Cl-covered Si(100) at 13.5 Cl atoms/nm², starting from the clean p(2×2) buckled-dimer surface, removal of one surface atom as SiCl3(g), 1.18 nm² slab cell by HSE06//r²SCAN+rVV10 (remark: not checked against measurements; a rebuilt layer, which a real surface needn't reach; an upper bound) -> lowest removal energy found among the sites, with any ligands supplied by the surface 1.84 eV